* LaTlTe2 (R-3m): optB88-vdW cell volume per atom 38.7 A^3/atom
* tetragonal MoSrO4, pressurized to 8 GPa: HSE06 calculated band gap 5.37 eV
* Co2RuTiSi5 (P3m1, no. 156): r2SCAN cell volume per atom 13.8 A^3/atom
* Rb2TeBr2Cl2I2 (C2/m), -3% uniaxial strain along [010]: GLLB-SC calculated E_g^dir 3.362 eV
* Cu2Ag3Co (C2/m, no. 12), 120° spiral spin structure: PBEsol net magnetization 0.00 μ_B/atom
* ordered In0.5Al0.5P0.5Sb0.5 (P-4m2, no. 115): r2SCAN cell volume per atom 27.3 A^3/atom
* NbCaB4 (P6/mmm, no. 191): PET-OMat-S (machine-learned potential) Hill shear modulus 165.4 GPa, Young's modulus E in the Hill approximation 377.8 GPa, C11 456.9 GPa, C12 48.24 GPa, C13 59.17 GPa, C33 346.0 GPa
* In3Y9O2 (P-3m1, no. 164), under +5.4% shear between [11-20] and [1-100]: optB88-vdW electronic density of states near the Fermi level (within about 0.4 eV) 0.802 states/eV per atom
* Pb3K (R-3m, no. 166): rSCAN (remark: doubtful) electronic density of states near the Fermi level (within about 0.4 eV) 0.491 states/eV per atom
* alpha-Zn3P2 (P42/nmc, no. 137), (001) in-plane biaxial strain of -2%: revPBE0 calculated E_g^dir 1.794 eV; vs experiment: unstrained Zn3P2 (tetragonal, P42/nmc): band gap = 1.5 eV (direct)
* Lu3SbO3 (C2/m, no. 12): SevenNet-l3i5 (machine-learned potential) Hill shear modulus 29.50 GPa, Young's modulus E in the Hill approximation 79.54 GPa, VRH Poisson's ratio 0.348, polycrystalline longitudinal sound velocity 3.667 km s⁻¹, transverse wave speed c_T in a polycrystalline solid 1.770 km s⁻¹, Debye temperature (elastic) 228.2 K
* Co5Ge (P-3m1), at 5 GPa: PBEsol electronic density of states near the Fermi level (within about 0.2 eV) 1.399 states/eV per atom, DOS spin polarization near E_F -65.75 %, highest spin moment of any atom 1.637 μ_B